Computed values

LAK gives HfMo₂VO₈ (space group P4̄m2) (remark: doubtful: it includes the strain energy of another functional's geometry) a ΔHf of -2.62 eV per atom.

DFT (PBE) predicts that RuSe₂ (space group Pnnm) has a calculated smallest direct gap of 1.092 eV.

HSEsol gives ScTaO₄ (space group P4̄m2) a calculated energy band gap of 4.00 eV.

SevenNet-l3i5 (machine-learned potential) predicts that Sc₅AlN₆ (space group P31m) has a B0 of 142 GPa.